Calculated properties

BaRh2GaAs (space group I4mm, tetragonal); optB88-vdW; calculated electronic band gap 0.00 eV
Ga2NSb (space group Pmc2_1, orthorhombic), at 2 GPa; HSE06; calculated electronic band gap 0.00 eV
alpha-SnSe (space group Pnma, orthorhombic), +1.6% uniaxial strain along [100], other dimensions held; GW (G0W0@r²SCAN); calculated electronic band gap 1.07 eV; vs experiment: unstrained SnSe (Pnma): band gap = 0.9 eV (approximate)
In4P2AsSb (space group R3m, rhombohedral); revM06; calculated electronic band gap 1.17 eV
Mg2HfTiN4 (space group P2/m), +1.5% uniaxial strain along [001], other dimensions held; B3PW91; calculated electronic band gap 2.02 eV
ScZnRhO4 (space group Imma, orthorhombic), -0.75% biaxial strain in the (100) plane; HSE06; calculated electronic band gap 2.70 eV
Pb2Sn2S3Se (space group Cm, monoclinic); HSE06; calculated electronic band gap 0.47 eV
Na2TeO4 (space group I4/mmm, tetragonal); HSE06; calculated electronic band gap 3.02 eV
AgAuGa2Se4 (space group I-4, tetragonal); PBEsol+D3; calculated electronic band gap 0.00 eV
GaInNAs (space group Pmn2_1, orthorhombic), -3% biaxial strain in the (001) plane; r2SCAN; calculated electronic band gap 0.00 eV
Li3Lu2ScPt3Ge3 (space group Imm2, orthorhombic); HSE06; calculated electronic band gap 1.09 eV
Y5InN6 (space group P2/m, monoclinic); B3LYP; calculated electronic band gap 2.14 eV
YAgOSe (space group R-3m, rhombohedral); LDA; calculated electronic band gap 0.52 eV
Ag2HgSnS2Te2 (space group Fmm2, orthorhombic); HISS+SOC; calculated electronic band gap 0.69 eV
Sn2MoS2Se4 (space group P-3m1, trigonal); LDA; calculated electronic band gap 0.00 eV
LiMoOsAl (space group F-43m, cubic), +1.2% biaxial strain in the (001) plane; HSE06; calculated electronic band gap 0.00 eV
CsHgBiF6 (space group P3, trigonal); AM05; calculated electronic band gap 2.60 eV
RhSi (space group P21/c); HSE06; calculated electronic band gap 0.00 eV
GaBP2 (space group P-4m2, tetragonal), +1.6% uniaxial strain along [100], other dimensions held; evGW@r²SCAN; calculated electronic band gap 1.52 eV
GaBN2 (space group P-4m2, tetragonal); WC; calculated electronic band gap 3.05 eV
MgHfF6 (space group Fm-3m, cubic); HSE06; calculated electronic band gap 9.73 eV
SrZn2F6 (space group C2/m, monoclinic), -1.2% biaxial strain in the (001) plane; vdW-DF-cx; calculated electronic band gap 4.82 eV
Sr4SbBr5 (space group C2/m); EV93; calculated electronic band gap 1.85 eV
Ir2AsPO8 (space group Imm2); vdW-DF-cx (remark: doubtful: the cell isn't fully relaxed); calculated electronic band gap 0.00 eV